First-principles data

r²SCAN on HSE06 geometries predicts that a complex of Be in an interstitial position and Mn replacing Ga (Be_i–Mn_Ga) in GaN (charge +2, spin 2, about Cs symmetry, nucleus: Ga with 4 N at 1.93 to 1.97 Å, 3.2 Å from the atom with the most spin, mean of 2 alike) has a CQ(⁶⁹Ga) of 8.20 MHz and an integrated spin magnetization in the atom's Voronoi volume of 0.011 electrons.